Compound  Space group  System  Theory  Remark  Highest zone-center phonon [cm⁻¹]
Cd$_{2}$AgInS$_{4}$  Cm  -  DFT-PBEsol  without LO-TO splitting  317
Co4NiPd3Si4  I-42m  -  DFT-PBEsol  without LO-TO splitting  444
Be$_{2}$PN$_{3}$  Cmc2$_{1}$  -  PET-OMAD-S (machine-learned potential)  without LO-TO splitting  1016
Ir$_{2}$PdGa$_{3}$  P4/mmm  under +3% shear between [100] and [001]  DFT-PBEsol  without LO-TO splitting  248